Computed values

1. AgLi, (10-10)-cut slab, about 8 Å thick: DFT-PBE a-axis length 2.935 Å, unit-cell parameter b 8.898 Å, nearest-neighbor distance averaged over all atoms 2.729 Å, thickness d from the bottommost to the topmost atom 7.107 Å
2. wurtzite GaN [P63mc], Al substituting for Ga, 1 in 18: DFT-PBEsol a-axis length 3.177 Å, unit-cell edge length c 5.175 Å, average nearest-neighbor distance at the 4-coordinate dopant site 1.900 Å, ΔV_atom/V_atom -0.437 %